First-principles data

Compound & Case & Functional & Remark & Result \\
\hline
reaction Ni(dmap)2* + O* → Ni(CH3N(CH3)CH2C(CH3)O)(dmap)* + OH* on Ni(111) & dmap: 1-dimethylamino-2-propoxide & optB88-vdW//rev-vdW-DF2 & this method puts whole depositions too far uphill & reaction energy (each species adsorbed separately) -0.12 eV \\
β-Si$_{3}$N$_{4}$(0001) slab covered with 6.0 F/nm² and 6.0 NH/nm² & etch step (*N)2SiF2 + HF(g) + HF(g) → (*N)SiF3 + *NH + HF(g) (HF breaking the Si-N back bond, with a second HF as the proton's relay; once the site has reacted with 1 HF; the site also has a dative bond to *NH2), 1.50 nm² cell & RPBE//r²SCAN+rVV10 & not checked against measurements; other bonds change too & reaction energy (from the separated reactants to the separated products) -1.68 eV; reaction energy (from the separated reactants to the separated products, at the best site found) -1.56 eV; reaction energy (from the separated reactants to the adsorbed products, before desorption) -1.61 eV; desorption energy of the gaseous product -0.07 eV \\
conversion of adsorbed Hf(NH$_{2}$)Cl$_{4}$ to adsorbed Hf(HCl)(NH)Cl$_{3}$ on the Hf/N-terminated HfN(100) surface & - & r²SCAN+rVV10//rev-vdW-DF2 & this method puts whole depositions too far uphill & reaction energy (each species adsorbed separately) 1.93 eV \\
Ge(100)-(2×1), with one H on each dimer atom & reaction Ge-H* + AlCl3 → Ge-AlCl2* + HCl (ligand exchange on a hydrogen-ended surface), 1.28 nm² cell & RPBE//r²SCAN+rVV10 & not checked against measurements; other bonds change too & reaction energy (from the separated reactants to the separated products) 0.92 eV; reaction energy (from the separated reactants to the adsorbed products, before desorption) 0.81 eV; desorption energy of the gaseous product 0.11 eV \\